4-layer stack of InSe in AbbA BccB CaaC AbbA stacking, planes listed from the bottom, A/B/C for anions, doped via symmetric top and back gates, Fermi-Dirac smearing of 300 K, coordinates frozen, lower vacuum potential subtracted from upper, both extrapolated to halfway between the outermost atoms | r2SCAN+rVV10 (remark: this method missed its lab check) | potential step at a hole density of 3×10¹³ cm⁻² -6.7 mV | potential step at a hole density of 1×10¹³ cm⁻² -4.3 mV | potential step at a hole density of 0.3×10¹³ cm⁻² -2.9 mV | ΔV (undoped) -2.1 mV | Δφ (0.3×10¹³ electrons/cm²) -5.2 mV | Δφ (1×10¹³ electrons/cm²) -10.4 mV
gas-phase dissociative electron attachment e⁻ + MeOCH2CH2OMe → CH3OCH2CH2OCH2 + H⁻, parent molecule: 1,2-dimethoxyethane | CCSD(T)//ωB97X-D3(BJ) (remark: not checked against measurements) | reaction threshold energy from thermochemistry at 0 K 3.38 eV
gaseous Co(PF3)2, name: bis(trifluorophosphine)cobalt | binary-encounter-Bethe (BEB) theory on Hartree-Fock orbitals with an ωB97M-V threshold (remark: not checked against measurements; its ionization threshold is unsure; Hartree-Fock's electronic state may differ from DFT's) | total ionisation cross section σ_ion for 50 eV electrons 10.1 Å² | total ionisation cross section σ_ion for 70 eV electrons 12.0 Å² | total ionisation cross section σ_ion for 100 eV electrons 12.9 Å² | total ionisation cross section σ_ion for 200 eV electrons 11.9 Å² | total ionisation cross section σ_ion for 500 eV electrons 8.06 Å² | total ionisation cross section σ_ion for 1000 eV electrons 5.19 Å²
interstitial H in amorphous In-Zn oxide (In:Zn = 1:1), 162-atom sample no. 6 | r2SCAN + transition-state theory (remark: a learned potential made the glass; the activation energy is too high, to judge by measurements) | lg(D / cm² s⁻¹) at 100 °C for q = +1 -16.4 | lg(D / cm² s⁻¹) at 200 °C for q = +1 -13.5 | lg(D / cm² s⁻¹) at 300 °C for q = +1 -11.6 | lg(D / cm² s⁻¹) at 400 °C for q = +1 -10.3
PF2O adsorbate on Pt(111) | rev-vdW-DF2 (remark: this method missed its lab check) | formation energy w.r.t. H2O(g) + PH3(g) + HF(g) + H2(g) -2.63 eV
added nitrogen atom in amorphous WSi2, in one cell, at the most stable site, with nearby atoms Si 1.87, Si 1.87, Si 1.92, W 2.16, W 2.17 Å away, without zero-point energy | PBEsol on rescaled r2SCAN geometries (remark: not checked against measurements; a learned potential made the glass) | solution energy per atom at the most stable site relative to N2 gas -1.04 eV
amorphous InGaZnO4 (cooled at 3 K/ps), O atom (bonded to 2 In and 2 Zn; 3.47 Å from the defect) at an O vacancy (charge +2; the missing O was bonded to 2 Ga and 1 Zn; nearest metals Ga at 1.9 Å, Zn at 1.9 Å, Ga at 2.0 Å, Zn at 3.2 Å and Zn at 3.3 Å) | HSE06 on r2SCAN geometries (remark: such values missed their lab check; a learned potential made the glass) | electric quadrupole coupling constant C_Q of the O-17 nucleus -2.40 MHz
SiO2 on (1-100)-oriented SiC (4H polytype), model's 23 Si atoms bonded to four O in the amorphous SiO2 in a stack | PBEsol on HSE06 geometries (remark: atoms' shifts narrowly missed their lab check; one small model of the interface; the frozen core made Si's shifts 12% too large in test molecules; includes this model's interface dipole) | mean initial-state Si 2p binding-energy shift (relative to the mean line inside the 4H-SiC) 0.96 eV | lowest initial-state Si 2p binding-energy shift (relative to the mean line inside the 4H-SiC) 0.54 eV | highest initial-state Si 2p binding-energy shift (relative to the mean line inside the 4H-SiC) 1.56 eV
clean (0001) facet of Ru, reaction [C2H3O2]* + Ru(cymene)(chd) → [C2H3O2]Ru(cymene)* + chd (Ru(cymene)(chd) = (1,3-cyclohexadiene)(p-cymene)ruthenium) at a full inhibitor layer of acetic acid (bound by AcOH → C2H3O2* + ½ H2; 7.6 per nm²), cell footprint 1.57 nm², gas pressure set to 10 Pa | transition-state theory on rev-vdW-DF2//r2SCAN+rVV10 (remark: not checked against measurements; a spectator ligand has slipped on or left its metal; from a constrained structure, not a true saddle; the constraint may raise the top; with estimated vibrations) | log10 of the net turnover frequency in s⁻¹ at 150 °C, neglecting competing reactions -35.4 | log10 of the net turnover frequency in s⁻¹ at 250 °C, neglecting competing reactions -28.9 | log10 of the net turnover frequency in s⁻¹ at 350 °C, neglecting competing reactions -24.5
a-InGaZnO (In:Ga:Zn = 3:2:1) with one O atom replaced by F, on a threefold O site with Ga (1.85, 1.88 Å) and In (2.20 Å) neighbors in the defect-free host, Fermi energy at the conduction band edge, with respect to ½F2 and ½O2 | HSE06 (relaxed in HSE06) (remark: a learned potential made the glass; not checked against measurements; one site in one model) | charged-state formation energy (q = +1) -0.68 eV | charged-state formation energy (q = -1) 1.45 eV
Nb on W's site in free-standing monolayer WSe2 (2H) under 2% biaxial tension | r2SCAN+rVV10 (remark: such values missed their lab check) | acceptor ionization energy (0/-) 0.45 eV | E_c − ε(0/-) 1.00 eV | ε(0/-1) vs. vacuum -4.98 eV
the gas-phase ion-pair formation e⁻ + Mn(OAc) → Mn⁺ + OAc⁻ + e⁻ | PBE0-D3(BJ)//ωB97X-D3(BJ) (remark: not checked against measurements) | reaction threshold energy from thermochemistry at 0 K 7.87 eV
substitutional Al on the W site in the W(110)/amorphous HfO2/W(110) stack with 6.2 extra O atoms per nm², at interface 1, in the electrode monolayer next to the oxide, with 2 O–defect and 6 W–defect bonds, 8.8×10¹³ cm⁻² | LAK (remark: one site in one model; includes a wider rearrangement of the stack; only its sign was checked against measurements) | change in the barrier to electrons at the gate electrode (positive when the effective work function goes up) 0.01 eV
NiAl (#221), suspended 0.42 nm diameter [111]-oriented nanowire, 6-atom Al3Ni3 repeat unit, axial transport at 300 K | r²SCAN (remark: not checked against measurements) | G_ball (ΔE_F = -0.2 eV) 2.15 G₀ | G_ball (ΔE_F = -0.1 eV) 2.90 G₀ | G_ball (ΔE_F = +0.1 eV) 3.42 G₀ | G_ball (ΔE_F = +0.2 eV) 3.97 G₀
surface reaction CHCNH_ads → CNH_ads + CH_ads over Rh(111) | RPBE//rev-vdW-DF2 | reaction barrier measured from the adsorbed reactant 0.72 eV
adsorbate-free W(110) against model SiOCH (methylated a-SiO2, 2.8 Si-bound CH3 and 1.4 OH per square nanometre), initial uptake of bis(ethylcyclopentadienyl)ruthenium after the inhibitor trimethoxy(propyl)silane (100 Pa; a full layer wherever it stays), 10 Pa precursor partial pressure | transition-state theory on r2SCAN+rVV10 (no better than guessing on published processes) (remark: this method missed its lab check on sticking probabilities; first steps on ideal surfaces, not a film's selectivity; one patch of a glass that a learned potential made; the limits are for a further step that takes 1 s or no time; the slab may have a lower form; this approach missed its lab check on selectivity) | lower limit of log10 of the uptake-rate ratio W(110)/SiOCH at 150 °C 11.8 | upper bound on log10 of the uptake-rate ratio, W(110) to SiOCH, at 150 °C 15.7
SiO2-on-Si3N4 structure, Si atom (bonded to 3 O at 1.65 to 1.67 Å and 1 Si at 2.63 Å; 1.4 Å from the defect's centre; 1.8 Å into the amorphous SiO2 from the interface) at an O vacancy (charge 0; 2.7 Å into the amorphous SiO2 from the interface) in a stack | PBEsol ΔSCF on HSE06 geometries (remark: atoms' shifts narrowly missed their lab check; one small model of the interface; the frozen core made Si's shifts 12% too large in test molecules) | Si 2p BE shift vs. the same atom without the defect -0.68 eV | initial-state part of the defect-induced Si 2p BE shift (same atom, with vs. without the defect) -0.05 eV | final-state contribution to the Si 2p core-level shift relative to the same atom without the defect -0.63 eV
dissociative electron ionisation of an isolated C2H5F molecule into CH2F⁺, neutral CH3 and 2 outgoing electrons, parent molecule: fluoroethane | r2SCAN-D4//ωB97X-D3(BJ) | reaction threshold energy from thermochemistry at 0 K 12.83 eV
a-In–Ga–Zn–O with cation ratio In:Ga:Zn = 1:1:2, Zn atom (neighbours O at 1.98, 1.99, 2.03, 2.05 and 2.29 Å; nearest metal Ga at 2.81 Å), pristine structure from quench run 1 | r²SCAN (remark: not checked against measurements; a learned potential made the glass) | initial-state Zn 1s core-level binding energy shift relative to the Zn average in the defect-free film -0.11 eV
the fcc Cu(111) / L12 Al3Sc(111) junction, listed from the bottom up, matched at 16:3 surface cells, strained by up to 0.5%, each crystal's close-packed rows turned from the last one's by 30° | PBEsol (remark: the same calculation in r2SCAN missed its lab check; an idealized interface) | work of adhesion of Al3Sc on Cu 2.73 J/m2
ferroelectric LiTaO3, Mo replacing Ta, under the most favourable growth conditions for the dopant, Δμ_Mo = -1.93 eV and Δμ_Ta = -5.36 eV relative to the elemental phases | r2SCAN with HSE06 band edges (remark: a lower state may be missing; not checked against measurements) | defect formation energy at the valence band maximum (q = -3) 15.14 eV
InAs (#216), substitutional Fe on the In sublattice at an anti-phase boundary on (110), laterally displaced from the ideal structure, net charge 0 e (e > 0) | r²SCAN (remark: not checked against measurements; the reference site may not be converged) | E_seg at the site nearest the fault plane, negative for binding 0.137 eV | segregation energy at the lowest-energy site near the fault (negative = bound) -0.025 eV
Ce-doped tetragonal Hf0.5Zr0.5O2 (P42/nmc) with 12.5% of the cation sites substituted, Hf14Zr14Ce4O64 SQS supercell, one configuration, matched to the polar phase's (111) plane at -2% biaxial strain, own lowest-energy orientation | r2SCAN+rVV10 (remark: not checked against measurements; the tetragonal cell is distorted, and is tetragonal only on average) | smallest pseudocubic lattice constant 5.115 Å | intermediate-length cell edge in the pseudocubic setting 5.122 Å | longest pseudocubic lattice constant 5.246 Å
amorphous MoO3 with 4.1 OH/nm² (model of the native oxide on Mo), reaction Ru(dmpd)2 → Ru(dmpd)* + dmpd* (Ru(dmpd)2 = bis(2,4-dimethylpentadienyl)ruthenium), cell footprint 1.46 nm², gas pressure set to 10 Pa | transition-state theory on optB88-vdW//r2SCAN+rVV10 (remark: r2SCAN+rVV10 missed its lab check on sticking probabilities; a structure isn't fully relaxed; from a constrained structure, not a true saddle; includes a surface proton's move; its electronic state is in doubt; one patch of a glass that a learned potential made; the product can fall back, so it assumes a further step that takes 1 s; with estimated vibrations) | log10 of the net turnover frequency in s⁻¹ at 150 °C, neglecting competing reactions -18.9 | log10 of the net turnover frequency in s⁻¹ at 250 °C, neglecting competing reactions -16.0 | log10 of the net turnover frequency in s⁻¹ at 350 °C, neglecting competing reactions -16.3 | log10 of the net turnover frequency in s⁻¹ at 450 °C, neglecting competing reactions -16.5